CaIn2O4 (space group Cmcm) was studied in r²SCAN, where its volume per atom equals 12.6 A^3/atom.